Computed values

Q: What does r²SCAN+rVV10 give for melt-quenched amorphous Ge$_8$Se$_{14}$Te$_{78}$ (remark: a learned potential made the glass; this method failed its lab check; its conductivities tend to be low)?
A: The Allen–Feldman thermal conductivity κ$_{AF}$ at T = 100 K is 0.132 W m⁻¹ K⁻¹, the Allen–Feldman thermal conductivity κ$_{AF}$ at T = 150 K is 0.136 W m⁻¹ K⁻¹, the Allen–Feldman thermal conductivity κ$_{AF}$ at T = 200 K is 0.138 W m⁻¹ K⁻¹, the Allen–Feldman thermal conductivity κ$_{AF}$ at T = 250 K is 0.139 W m⁻¹ K⁻¹, the Allen–Feldman thermal conductivity κ$_{AF}$ at T = 400 K is 0.140 W m⁻¹ K⁻¹ and the Allen–Feldman thermal conductivity κ$_{AF}$ at T = 500 K is 0.140 W m⁻¹ K⁻¹.